1. LaRhAuGe2 (space group #129), nonmagnetic calculation: r²SCAN V/N 20 A^3/atom
2. Hf3AlN (space group #63): r²SCAN, with independent particles film extinction coefficient at 365 nm 2.19, film n at 365 nm 2.53
3. Ba2SrY2Cu2PtO10 (space group #12), temperature: 300: HSE06 (remark: without scattering by spins) lattice thermal conductivity along the most conductive direction at 300 K from the Boltzmann transport equation with HSE06 3.62 W m⁻¹ K⁻¹, directionally averaged lattice thermal conductivity κL of the isotopically pure crystal at 300 K from the HSE06 phonon BTE 3.19 W m⁻¹ K⁻¹, κ_lat (a axis, 300 K, HSE06 BTE) 2.95 W m⁻¹ K⁻¹, lattice thermal conductivity along the b axis at 300 K from the Boltzmann transport equation with HSE06 3.62 W m⁻¹ K⁻¹, c-axis lattice thermal conductivity at 300 K from the Boltzmann transport equation with HSE06 3.25 W m⁻¹ K⁻¹
4. chalcopyrite ZnGeP2 (space group #122): DD-r²SCANH with spin-orbit coupling calculated band-gap energy 1.9 eV; vs lab value: band gap 2.2 eV (chalcopyrite, 0 K, direct)
5. K2Ca2Ge2O7 (space group #162): r²SCAN ΔEf -2.4 eV per atom
6. TmVO4(001) surface (space group #88): r²SCAN (remark: 4f levels left out) ionization potential (IP) 7.7 eV
7. InSbSe3 (space group P21/m): AMSET without the carriers' screening of phonons (r²SCAN's bands fitted to HSE06's, with spin-orbit coupling) fraction of electron scattering due to polar phonons in the pure crystal at 600 K 97 %, AMSET peak σS² along the most favourable axis divided by σS² along the least favourable axis at equal n-type doping and 600 K 6.8, AMSET-calculated best-axis power factor (PF) at 600 K, maximized over electron concentration 13.1 μW/(cm K²), electron conductivity σn at 600 K (10¹⁹ electrons/cm³, AMSET) 80 S/cm, μn from AMSET at 600 K and 10¹⁹ electrons/cm³ 50 cm2/V·s
8. Hf2Ti2C3(201) surface (space group #12): r²SCAN workfunction 3.4 eV